Simulation summary

Formula  Symmetry  Case  Theory  Remark  Result  measured
MnCo2Pt9  P4/mmm  -  MACE-MPA-0 (machine-learned potential)  -  C44 112.4 GPa; Poisson's ratio (Voigt–Reuss–Hill average) 0.334; speed of sound (longitudinal, polycrystalline) 4.497 km/s; v_t (polycrystal) 2.246 km/s; θ_D^el 305.0 K  -
Zr₃GeP  Cmcm  -  PET-OMAD-S (machine-learned potential)  -  Voigt–Reuss–Hill shear modulus 49.57 GPa; modulus of elasticity (Hill average) 130.3 GPa; Poisson's ratio (Voigt–Reuss–Hill average) 0.315; speed of sound (longitudinal, polycrystalline) 5.348 km/s; v_t (polycrystal) 2.781 km/s; θ_D^el 344.0 K  -
NbSi₂O₆  P-31m  uniaxial [0001] strain of +1.5%, laterally clamped  DFT-r2SCAN  -  mean nearest-neighbour distance 1.817 Å; minimum distance from Nb to its nearest neighbors 2.086 Å; distance from Nb to its farthest first-shell neighbor 2.086 Å  -
Co₃P₂O₈  P-1  -  DFT (LDA)  doubtful: it includes the strain energy of another functional's geometry  formation energy -1.70 eV per atom  -
LuTaO4  I41/amd  -  DFT-r2SCAN  -  E_onset (α = 10 μm⁻¹) 5.817 eV; reflectivity at 589 nm 11.78 %; refractive index n (λ = 589 nm) 2.045; imaginary refractive index (589 nm) 0.000; refractive index n (λ = 193 nm) 3.079; imaginary refractive index (193 nm) 1.012  -
MgBr₂  I-42d  -  GAM  -  theoretical band gap 3.95 eV  MgBr2 (P-3m1): band gap = 8.2 eV
Ge  P4₃2₁2  -  DFT-r2SCAN  -  theoretical smallest valence-to-conduction band gap at the same k-point 0.717 eV  -
Sr3Sc3Ge2NbO14  P321  -  MACE-MPA-0 (machine-learned potential)  -  atomic volume 14.8 Å3/atom  -